Calculated properties

intermetallic VHf (Pm-3m, cubic); SCAN (remark: not the ground state); DOS within ~0.2 eV of EF: 0.537 states/eV per atom; mean Fermi speed: 4.814 10⁵ m/s; spin polarisation of the electronic states near the Fermi level: -55.01 %; maximum site-projected spin moment: 1.968 μB
HgPb3STe3 (P3m1, trigonal); PBE; calculated bandgap energy: 0.00 eV
w-boron nitride, +2.25% shear deformation between [1-100] and [11-20]; PET-OMAD-S (machine-learned potential); minimum optical phonon frequency ω_min at the Γ point (imaginary modes negative): 442.5 1/cm
Ba2LaCu3O7 (Pmmm), +1.5% biaxial strain in the (001) plane; PBEsol; average in-plane normal stress (+ tensile, − compressive): 3.872 GPa